Zr2PdPtCu2In2 (space group P-4m2, #115) ((1+1) SL) was studied in r2SCAN, where its ρ equals 10.09 g/cm^3, its mean NN distance equals 2.802 Å, its lattice constant a equals 4.575 Å, its c lattice constant equals 6.607 Å, its average distance from Pd to its 8 nearest neighbors equals 2.819 Å and its average distance from Pt to its 8 nearest neighbors equals 2.824 Å.
Within r2SCAN, LaYAu2O4 (space group P-6m2, #187) ((2+2) SL) is found to have a ρ of 7.921 g/cm^3, a mean NN distance of 2.100 Å, a lattice constant a of 3.720 Å, a c lattice constant of 23.99 Å, an average distance from Y to its 6 nearest neighbors of 2.333 Å and an average distance from La to its 6 nearest neighbors of 2.396 Å.
YCu2Ni2In (space group Imm2) (1 + 1 superlattice) was studied in r2SCAN, where its ρ equals 8.348 g/cm^3, its mean NN distance equals 2.629 Å, its lattice constant a equals 4.994 Å, its b equals 5.077 Å, its c lattice constant equals 7.033 Å and its average distance from Ni to its 6 nearest neighbors equals 2.514 Å.
TaTiRu2 (space group Pmma, #51) ((1+1) SL) was studied in r2SCAN, where its ρ equals 11.63 g/cm^3, its mean NN distance equals 2.586 Å, its lattice constant a equals 4.418 Å, its b equals 4.409 Å, its c lattice constant equals 6.320 Å and its average distance from Ta to its 14 nearest neighbors equals 2.892 Å.